DFT results

We ran MP2 (PySCF, basis: jun-cc-pV(Q+d)Z) on the exchange between CF2 and F3Si–OSiF3 and found that its barrier is 1.573 eV and its reaction energy is -0.289 eV.